compound; space group; theory; elastic constant C44 [GPa]; Poisson's ratio (Hill average); longitudinal speed of sound in a polycrystal [km/s]; transverse speed of sound in a polycrystal [km/s]; elastic Debye temperature [K]
Zn₂SeTe; P3m1; SevenNet-0 (machine-learned potential); 11.53; 0.359; 3.514; 1.649; 185.1